With r2SCAN, we obtain for Zr3PdIn4 (No. 123) a reflectance (450 nm) of 47 %, a reflectance (550 nm) of 46 %, a reflectance (633 nm) of 49 % and a reflectance (650 nm) of 49 %.
Calculations on PdCuAg2 (No. 216) with r2SCAN yield a reflectance (450 nm) of 56 %, a reflectance (550 nm) of 56 %, a reflectance (633 nm) of 59 % and a reflectance (650 nm) of 61 %.
Calculations on Ca4MgGa2 (No. 166) with r2SCAN yield a reflectance (450 nm) of 58 %, a reflectance (550 nm) of 45 %, a reflectance (633 nm) of 49 % and a reflectance (650 nm) of 52 %.
With r2SCAN, we obtain for Ag2InGa6 (No. 12) a reflectance (450 nm) of 82 %, a reflectance (550 nm) of 82 %, a reflectance (633 nm) of 80 % and a reflectance (650 nm) of 80 %.
Calculations on AgPd3Te6 (R3) with r2SCAN+rVV10 yield a reflectance (450 nm) of 63 %, a reflectance (550 nm) of 67 %, a reflectance (633 nm) of 64 % and a reflectance (650 nm) of 64 %.
Calculations on ScCuGe2 (No. 63) with r2SCAN yield a reflectance (450 nm) of 56 %, a reflectance (550 nm) of 61 %, a reflectance (633 nm) of 61 % and a reflectance (650 nm) of 61 %.
With r2SCAN, we obtain for Ca4ZnTa3N8 (No. 166) a reflectance (450 nm) of 30 %, a reflectance (550 nm) of 25 %, a reflectance (633 nm) of 20 % and a reflectance (650 nm) of 20 %.
Calculations on VNi2Ir8 (No. 12) with r2SCAN yield a reflectance (450 nm) of 71 %, a reflectance (550 nm) of 73 %, a reflectance (633 nm) of 74 % and a reflectance (650 nm) of 74 %.
With r2SCAN, we obtain for CoTeSe2 (No. 12) a reflectance (450 nm) of 48 %, a reflectance (550 nm) of 54 %, a reflectance (633 nm) of 50 % and a reflectance (650 nm) of 49 %.
With r2SCAN, we obtain for BaMgGe2 (Pnma) a reflectance (450 nm) of 49 %, a reflectance (550 nm) of 44 %, a reflectance (633 nm) of 41 % and a reflectance (650 nm) of 40 %.
With r2SCAN, we obtain for ordered VW0.75Mo0.25 (No. 47) a reflectance (450 nm) of 56 %, a reflectance (550 nm) of 57 %, a reflectance (633 nm) of 57 % and a reflectance (650 nm) of 57 %.
With r2SCAN, we obtain for Ba2MgIn3 (No. 69) a reflectance (450 nm) of 50 %, a reflectance (550 nm) of 48 %, a reflectance (633 nm) of 53 % and a reflectance (650 nm) of 54 %.
With r2SCAN, we obtain for SrAu2Ge (No. 63) a reflectance (450 nm) of 56 %, a reflectance (550 nm) of 51 %, a reflectance (633 nm) of 45 % and a reflectance (650 nm) of 45 %.
With r2SCAN, we obtain for Ti2Ta3Si4 (No. 14) a reflectance (450 nm) of 47 %, a reflectance (550 nm) of 49 %, a reflectance (633 nm) of 52 % and a reflectance (650 nm) of 53 %.
Calculations on BaRh6Ge3Si (P-6m2) with r2SCAN yield a reflectance (450 nm) of 49 %, a reflectance (550 nm) of 54 %, a reflectance (633 nm) of 57 % and a reflectance (650 nm) of 57 %.
Calculations on LaIrAs (No. 194) with r2SCAN yield a reflectance (450 nm) of 44 %, a reflectance (550 nm) of 41 %, a reflectance (633 nm) of 42 % and a reflectance (650 nm) of 44 %.